With r2SCAN+rVV10, we obtain for tetragonal AuInI4 [No. 82] an average atomic basin volume of gold from Bader analysis of 29.1 Å^3, an average atomic basin volume of indium from Bader analysis of 21.7 Å^3 and an average atomic basin volume of iodine from Bader analysis of 45.6 Å^3.
Calculations on monoclinic Ba2Pd6SnSb [No. 12] with r2SCAN yield an average atomic basin volume of barium from Bader analysis of 27.5 Å^3, an average atomic basin volume of palladium from Bader analysis of 22.8 Å^3, an average atomic basin volume of tin from Bader analysis of 22.9 Å^3 and an average atomic basin volume of antimony from Bader analysis of 25.7 Å^3.
With r2SCAN, we obtain for Mg2Ni2Zn [Immm] an average atomic basin volume of magnesium from Bader analysis of 6.2 Å^3, an average atomic basin volume of nickel from Bader analysis of 21.9 Å^3 and an average atomic basin volume of zinc from Bader analysis of 18.0 Å^3.
With r2SCAN, we obtain for tetragonal Hf2Pt9Ge [No. 123] an average atomic basin volume of hafnium from Bader analysis of 11.2 Å^3, an average atomic basin volume of platinum from Bader analysis of 17.2 Å^3 and an average atomic basin volume of germanium from Bader analysis of 12.6 Å^3.
With r2SCAN+U, we obtain for monoclinic NaNiZr2F11 [No. 12] an average atomic basin volume of sodium from Bader analysis of 8.3 Å^3, an average atomic basin volume of nickel from Bader analysis of 9.0 Å^3, an average atomic basin volume of zirconium from Bader analysis of 9.5 Å^3 and an average atomic basin volume of fluorine from Bader analysis of 15.6 Å^3.
With r2SCAN, we obtain for La3RhAg2In3 [P-62m] an average atomic basin volume of lanthanum from Bader analysis of 24.2 Å^3, an average atomic basin volume of rhodium from Bader analysis of 23.5 Å^3, an average atomic basin volume of silver from Bader analysis of 27.3 Å^3 and an average atomic basin volume of indium from Bader analysis of 25.2 Å^3.
With r2SCAN, we obtain for trigonal Cs2Sn(PO4)2 [No. 147] an average atomic basin volume of cesium from Bader analysis of 35.1 Å^3, an average atomic basin volume of tin from Bader analysis of 9.5 Å^3, an average atomic basin volume of phosphorus from Bader analysis of 2.8 Å^3 and an average atomic basin volume of oxygen from Bader analysis of 16.1 Å^3.
Calculations on orthorhombic Cs2UF6 [No. 71] with r2SCAN+U yield an average atomic basin volume of cesium from Bader analysis of 35.2 Å^3, an average atomic basin volume of uranium from Bader analysis of 16.5 Å^3 and an average atomic basin volume of fluorine from Bader analysis of 15.8 Å^3.
With r2SCAN+U+rVV10, we obtain for CsCo2SbBr8 [R-3] an average atomic basin volume of cesium from Bader analysis of 39.1 Å^3, an average atomic basin volume of cobalt from Bader analysis of 14.1 Å^3, an average atomic basin volume of antimony from Bader analysis of 20.5 Å^3 and an average atomic basin volume of bromine from Bader analysis of 36.7 Å^3.
Calculations on trigonal SrRhTeO6 [No. 149] with r2SCAN yield an average atomic basin volume of strontium from Bader analysis of 17.8 Å^3, an average atomic basin volume of rhodium from Bader analysis of 11.1 Å^3, an average atomic basin volume of tellurium from Bader analysis of 8.8 Å^3 and an average atomic basin volume of oxygen from Bader analysis of 14.9 Å^3.
Calculations on cubic Sc2RuAl [No. 225] with r2SCAN yield an average atomic basin volume of scandium from Bader analysis of 10.9 Å^3, an average atomic basin volume of ruthenium from Bader analysis of 27.8 Å^3 and an average atomic basin volume of aluminum from Bader analysis of 21.1 Å^3.
With r2SCAN, we obtain for orthorhombic ScIr6Ga5 [No. 71] an average atomic basin volume of scandium from Bader analysis of 8.7 Å^3, an average atomic basin volume of iridium from Bader analysis of 18.6 Å^3 and an average atomic basin volume of gallium from Bader analysis of 10.1 Å^3.
Calculations on Ni5SbTe2 [I4/mmm] with r2SCAN+rVV10 yield an average atomic basin volume of nickel from Bader analysis of 11.9 Å^3, an average atomic basin volume of antimony from Bader analysis of 16.3 Å^3 and an average atomic basin volume of tellurium from Bader analysis of 29.6 Å^3.
With r2SCAN+rVV10, we obtain for monoclinic K3Pu2SbTe6 [No. 12] an average atomic basin volume of potassium from Bader analysis of 22.6 Å^3, an average atomic basin volume of plutonium from Bader analysis of 23.7 Å^3, an average atomic basin volume of antimony from Bader analysis of 25.3 Å^3 and an average atomic basin volume of tellurium from Bader analysis of 49.0 Å^3.
Calculations on orthorhombic NiPt2Zn8 [No. 71] with r2SCAN yield an average atomic basin volume of nickel from Bader analysis of 13.4 Å^3, an average atomic basin volume of platinum from Bader analysis of 20.6 Å^3 and an average atomic basin volume of zinc from Bader analysis of 12.5 Å^3.
Calculations on cubic RhPdAgIn [No. 216] with r2SCAN yield an average atomic basin volume of rhodium from Bader analysis of 17.4 Å^3, an average atomic basin volume of palladium from Bader analysis of 16.9 Å^3, an average atomic basin volume of silver from Bader analysis of 15.5 Å^3 and an average atomic basin volume of indium from Bader analysis of 15.1 Å^3.
Calculations on rhombohedral CePaN2 [No. 166] with r2SCAN yield an average atomic basin volume of cerium from Bader analysis of 19.5 Å^3, an average atomic basin volume of protactinium from Bader analysis of 17.8 Å^3 and an average atomic basin volume of nitrogen from Bader analysis of 13.0 Å^3.
Calculations on orthorhombic BaSrMgP2 [No. 36] with r2SCAN+rVV10 yield an average atomic basin volume of barium from Bader analysis of 28.6 Å^3, an average atomic basin volume of strontium from Bader analysis of 21.2 Å^3, an average atomic basin volume of magnesium from Bader analysis of 7.1 Å^3 and an average atomic basin volume of phosphorus from Bader analysis of 42.2 Å^3.
With r2SCAN+U, we obtain for monoclinic Cr4Si2O7Br2 [No. 7] an average atomic basin volume of chromium from Bader analysis of 12.3 Å^3, an average atomic basin volume of silicon from Bader analysis of 2.8 Å^3, an average atomic basin volume of oxygen from Bader analysis of 14.3 Å^3 and an average atomic basin volume of bromine from Bader analysis of 31.8 Å^3.
With r2SCAN+rVV10, we obtain for monoclinic C11H10N2O3 [No. 11] an average atomic basin volume of carbon from Bader analysis of 8.8 Å^3, an average atomic basin volume of hydrogen from Bader analysis of 5.8 Å^3, an average atomic basin volume of oxygen from Bader analysis of 18.9 Å^3 and an average atomic basin volume of nitrogen from Bader analysis of 10.9 Å^3.
Calculations on tetragonal ZrCoCuSi2 [No. 119] with r2SCAN yield an average atomic basin volume of zirconium from Bader analysis of 13.9 Å^3, an average atomic basin volume of cobalt from Bader analysis of 12.9 Å^3, an average atomic basin volume of copper from Bader analysis of 12.4 Å^3 and an average atomic basin volume of silicon from Bader analysis of 14.9 Å^3.
Calculations on tetragonal MgCrSe2 [No. 123] with r2SCAN yield an average atomic basin volume of magnesium from Bader analysis of 5.9 Å^3, an average atomic basin volume of chromium from Bader analysis of 12.6 Å^3 and an average atomic basin volume of selenium from Bader analysis of 30.0 Å^3.
With r2SCAN, we obtain for cubic CaNi4Cu [No. 216] an average atomic basin volume of calcium from Bader analysis of 11.2 Å^3, an average atomic basin volume of nickel from Bader analysis of 13.4 Å^3 and an average atomic basin volume of copper from Bader analysis of 14.4 Å^3.
With r2SCAN, we obtain for orthorhombic NpIrSn [No. 38] an average atomic basin volume of neptunium from Bader analysis of 20.5 Å^3, an average atomic basin volume of iridium from Bader analysis of 24.1 Å^3 and an average atomic basin volume of tin from Bader analysis of 20.2 Å^3.
Calculations on cubic CaNi7O12 [No. 204] with r2SCAN+U yield an average atomic basin volume of calcium from Bader analysis of 10.7 Å^3, an average atomic basin volume of nickel from Bader analysis of 7.5 Å^3 and an average atomic basin volume of oxygen from Bader analysis of 10.0 Å^3.
Calculations on triclinic C4H14F2N2O10P2U2 [No. 2] with r2SCAN+rVV10 yield an average atomic basin volume of nitrogen from Bader analysis of 10.6 Å^3, an average atomic basin volume of hydrogen from Bader analysis of 5.3 Å^3, an average atomic basin volume of uranium from Bader analysis of 14.3 Å^3, an average atomic basin volume of carbon from Bader analysis of 7.9 Å^3, an average atomic basin volume of phosphorus from Bader analysis of 3.6 Å^3 and an average atomic basin volume of oxygen from Bader analysis of 16.7 Å^3.
With r2SCAN, we obtain for monoclinic Sr2PdSnO6 [No. 14] an average atomic basin volume of strontium from Bader analysis of 15.6 Å^3, an average atomic basin volume of palladium from Bader analysis of 10.8 Å^3, an average atomic basin volume of tin from Bader analysis of 9.6 Å^3 and an average atomic basin volume of oxygen from Bader analysis of 12.7 Å^3.
Calculations on Cu2Sn3 [R-3c] with r2SCAN yield an average atomic basin volume of copper from Bader analysis of 15.4 Å^3 and an average atomic basin volume of tin from Bader analysis of 24.8 Å^3.
With r2SCAN, we obtain for cubic V6CrSi [No. 200] an average atomic basin volume of vanadium from Bader analysis of 11.7 Å^3, an average atomic basin volume of chromium from Bader analysis of 15.1 Å^3 and an average atomic basin volume of silicon from Bader analysis of 17.9 Å^3.
With r2SCAN+rVV10, we obtain for monoclinic Sn3Te2S [No. 15] an average atomic basin volume of tin from Bader analysis of 24.8 Å^3, an average atomic basin volume of tellurium from Bader analysis of 36.6 Å^3 and an average atomic basin volume of sulfur from Bader analysis of 27.9 Å^3.
With r2SCAN, we obtain for trigonal SrCaAu2P2 [No. 164] an average atomic basin volume of strontium from Bader analysis of 18.2 Å^3, an average atomic basin volume of calcium from Bader analysis of 13.3 Å^3, an average atomic basin volume of gold from Bader analysis of 25.9 Å^3 and an average atomic basin volume of phosphorus from Bader analysis of 24.1 Å^3.
With r2SCAN, we obtain for CoNi2Pt6 [Fmmm] an average atomic basin volume of cobalt from Bader analysis of 9.5 Å^3, an average atomic basin volume of nickel from Bader analysis of 9.8 Å^3 and an average atomic basin volume of platinum from Bader analysis of 16.1 Å^3.